Calculated properties

| compound | case | theory | result |
|---|---|---|---|
| N(CH₃)₂* on Al-terminated Al₃Ta(110) precovered with 17.2 Al*/nm² | surface cell area 1.4 nm² | rev-vdW-DF2 | shortest N–Al bond length between adsorbate and surface 2.00 Å; C–H bond distance in the adsorbate 1.10 Å; C–N bond distance in the adsorbate 1.49 Å |
| HN(CH₃)₂(ads) on Ni₂Al₃(101̄1) with Al termination | - | rev-vdW-DF2 | shortest N–Al bond length between adsorbate and surface 2.11 Å; C–N bond distance in the adsorbate 1.48 Å |